## amorphous SiO2 with 4.1 OH per nm², band of the bend of OH bonded to Si (mixed with the motion of the slab's own bonds; the higher in wavenumber of 2 such; one mode per cell) at the reacting site before the step O-H* + SiHCl3 → O-SiHCl2* + HCl, 1.5 nm² cell
r2SCAN+rVV10 results
remark: one small patch, and a learned potential made the glass; less sure, as it couples to atoms that were held
share of the named motion in the band: 66 %